DFT results

- NbZrSe4 (space group P-3m1, #164): GFN1-xTB (tight binding) (remark: doubtful: it relaxed to a cell whose proportions differ from the given one's by over 8%) lowest ω_opt(Γ) (< 0 if imaginary) -74.15 cm-1